DFT results

formula & space group & case & method & remark & lowest principal value of the elastic dipole (positive if it expands the crystal) (charge -2, Fermi level at the valence band top) [eV] & middle principal value of the elastic dipole (positive if it expands the crystal) (charge -2, Fermi level at the valence band top) [eV] & highest principal value of the elastic dipole (positive if it expands the crystal) (charge -2, Fermi level at the valence band top) [eV] \\
\hline
rutile GeO2 & P42/mnm & Sb on Ge's site next to a vacancy of Ge, in its lowest form at each charge & HSEsol & the supercell may bias an open shell's anisotropy; not checked against measurements & 10.6 & 20.2 & 21.7 \\